First-principles data

crystal; system; functional; remark; result
CHCHC adsorbed on the Ir (111) facet; -; rev-vdW-DF2; -; "shortest bond from adsorbate C to surface Ir 1.98 Å; C-C bond length within the adsorbate 1.44 Å; longest C-H bond length within the adsorbate 1.10 Å"
Ruddlesden–Popper (RP) compound Ba3Ti2O7; (001) film at 0% biaxial strain, space group Fmm2, the ideal Ruddlesden-Popper cell's axes a ≤ b; PBEsol; "not checked against measurements; functionals disagree on how polar it is; the cell is polar, so this may be a frozen ferroelectric's response"; ionic polarization from formal charges 12.4 μC/cm²
P21/c monoclinic phase of HfO2 with La dopants on 12.5% of cation sites and Nb co-dopants on 12.5%; unstressed, disorder represented by a single Hf24La4Nb4O64 quasirandom cell; r2SCAN+rVV10; -; "mean Born effective charge of La 4.29 e; mean Born effective charge of Hf 5.21 e; mean Born effective charge of Nb 6.15 e; mean Born effective charge of O -2.61 e"
F/O/Mo(110) (3.6 F nm⁻² adsorbed after ½ ML O in threefold hollows with 2×1 order); removal of one surface atom as MoOF4(g), surface area of 1.12 nm² per cell; rev-vdW-DF2//r2SCAN+rVV10; "not checked against measurements; an upper bound"; removal energy (at the easiest site found, with any ligands taken from the surface) 6.58 eV